First-principles data

| crystal | space group | method | remark | formation energy [eV/atom] |
|---|---|---|---|---|
| CH₃Br | P2₁/c | rVV10 | - | -0.27 |
| Li₈SnGeO₈ | Amm2 | DFT-HSE06 | - | -2.01 |
| Cu₂HgSnS₂Te₂ | Fmm2 | DFT-HSE06 | doubtful: it includes the strain energy of another functional's geometry | -0.28 |
| Ag8Ni | I4/mmm | DFT-HSE06 | - | 0.10 |
| Au₂Cu₃NiIn₂ | Amm2 | DFT-HSE06 | doubtful: it includes the strain energy of another functional's geometry | -0.08 |
| ZrNbAl₆ | Amm2 | DFT-HSE06 | doubtful: it includes the strain energy of another functional's geometry | -0.41 |
| Fe₃Zn | Fm3̄m | optPBE-vdW | - | 0.07 |
| Hf₇Rh₆ | R3̄m | vdW-DF | doubtful: it includes the strain energy of another functional's geometry | -0.67 |